DFT results

Crystal, Space group, System, Theory, "Ratio of coherences' conductivity κ_C to total lattice thermal conductivity at room temperature (Boltzmann equation, machine-learned force field) [%]", MLIP-BTE ratio of four-phonon to total scattering for heat-conducting modes at room temperature [%], "Phonon mean-free-path at a normalised accumulated thermal conductivity of 0.5 at room temperature (Peierls–Boltzmann equation, ML interatomic potential) [nm]"
Li2UO4, C2/m, temperature: 300, "Boltzmann equation in PET-OMat, on a structure that the potential relaxed and DFT didn't", 5, 6, 33.7
Ag2 Ba1 Hg2 O4, P4/nbm, temperature: 300, "Boltzmann equation in PET-MAD, on a structure that the potential relaxed and DFT didn't", 15, 11, 12.3
Al1 Li3 P2, Ibam, temperature: 300, "Boltzmann equation in PET-MAD, on a structure that the potential relaxed and DFT didn't", 4, 6, 30.3
Mo1 O12 Sc6, R-3, temperature: 300, "Boltzmann equation in PET-MAD, on a structure that the potential relaxed and DFT didn't", 23, 9, 16.0
Cu3PSe4 (copper selenophosphate), Pmn21, temperature: 300, "Boltzmann equation in PET-MAD, on a structure that the potential relaxed and DFT didn't", 5, 11, 74.4
As2 Ba1 Ca1, P-62m, temperature: 300, "Boltzmann equation in PET-MAD, on a structure that the potential relaxed and DFT didn't", 8, 6, 27.7
AlNbO4, I41md, temperature: 300, "Boltzmann equation in PET-MAD, on a structure that the potential relaxed and DFT didn't", 14, 10, 10.0
Rh1 S1 Si1, P21/c, temperature: 300, "Boltzmann equation in PET-MAD, on a structure that the potential relaxed and DFT didn't", 0.0, 3, 107.4
Ag1 Cs1 Hg3 O4, P-421m, temperature: 300, "Boltzmann equation in PET-MAD, on a structure that the potential relaxed and DFT didn't", 39, 26, 2.3
CdIn2S4 (cadmium indium sulfide), Fd-3m, temperature: 300, "Boltzmann equation in PET-MAD, on a structure that the potential relaxed and DFT didn't", 8, 9, 97.5
Ag1 O6 Re1 Sr2, P21/c, temperature: 300, "Boltzmann equation in PET-OMAD, on a structure that the potential relaxed and DFT didn't", 23, 10, 10.0
As4 Cs1 O12 Y1, P-31m, temperature: 300, "Boltzmann equation in PET-MAD, on a structure that the potential relaxed and DFT didn't", 5, 2, 18.8
K3Tl2Sb3, Cmcm, temperature: 300, "Boltzmann equation in PET-MAD, on a structure that the potential relaxed and DFT didn't", 18, 12, 16.3
SeO3 (selenium trioxide), R-3c, temperature: 300, "Boltzmann equation in PET-MAD, on a structure that the potential relaxed and DFT didn't", 1, 2, 62.5
N3 P1 Ti1, Amm2, temperature: 300, "Boltzmann equation in PET-MAD, on a structure that the potential relaxed and DFT didn't", 1, 9, 22.9
Au2 Cs2 Te4 Ti1, P42/mcm, temperature: 300, "Boltzmann equation in PET-MAD, on a structure that the potential relaxed and DFT didn't", 18, 12, 15.7